First-principles data

Within r²SCAN, an erbium dopant on a silicon site (Er$_\text{Si}$) in alpha-silicon nitride (substitutional on Wyckoff letter c (multiplicity 6), nitrogen coordination number 4, mean neighbour distance 1.74 Å) is found to have a nearest-neighbor Er-N distance (charge state +1) of 2.15 Å, an off-centre displacement of the Er atom at charge +1 of 1.91 Å, a nearest-neighbor Er-N distance (charge state 0) of 2.17 Å, an off-centre displacement of the Er atom at charge 0 of 1.95 Å, a nearest-neighbor Er-N distance (charge state -1) of 2.07 Å and an off-centre displacement of the Er atom at charge -1 of 0.18 Å.